Computed values

| Crystal | Space group | Functional | Result | measured |
|---|---|---|---|---|
| orthorhombic La3Nb2Ge2 | Cmmm, No. 65 | r2SCAN | crystallographic density Dx 6.76 g cm⁻³; formation energy ΔEcp relative to the most competing phases 107 meV/atom; cohesion energy 5.18 eV/atom; electronic density of states at the Fermi level N(EF) 0.81 per eV per atom | - |
| BaAg4O3 | Ibam | r2SCAN | crystallographic density Dx 7.04 g cm⁻³; formation energy ΔEcp relative to the most competing phases 31 meV/atom; cohesion energy 3.60 eV/atom | - |
| orthorhombic ZrSiTe4 | Cmc2_1, No. 36 | r2SCAN+rVV10 | crystallographic density Dx 5.95 g cm⁻³; formation energy ΔEcp relative to the most competing phases 14 meV/atom; cohesion energy 4.04 eV/atom | - |
| trigonal Ni2CuC2 | P-3m1, No. 164 | r2SCAN | crystallographic density Dx 6.63 g cm⁻³; formation energy ΔEcp relative to the most competing phases 21 meV/atom; cohesion energy 5.66 eV/atom; electronic density of states at the Fermi level N(EF) 0.53 per eV per atom | - |
| MgSO4·4H2O | P1 | r2SCAN+rVV10 | crystallographic density Dx 2.12 g cm⁻³; formation energy ΔEcp relative to the most competing phases 13 meV/atom; cohesion energy 4.02 eV/atom | MgSO4(H2O)4 (leonhardtite, P21/c): density 2.0071 g/cm³ (X-ray density) |
| Fe5CoGaGe | Pmm2 | r2SCAN | crystallographic density Dx 8.36 g cm⁻³; cohesion energy 4.43 eV/atom; electronic density of states at the Fermi level N(EF) 0.503 per eV per atom | - |
| monoclinic CaMgRh2O5 | P2/m, No. 10 | r2SCAN | crystallographic density Dx 6.10 g cm⁻³; formation energy ΔEcp relative to the most competing phases 41 meV/atom; cohesion energy 5.12 eV/atom | - |
| rhombohedral LiCaCu3Os3O12 | R-3, No. 148 | r2SCAN+U | crystallographic density Dx 7.99 g cm⁻³; electronic density of states at the Fermi level N(EF) 0.037 per eV per atom | - |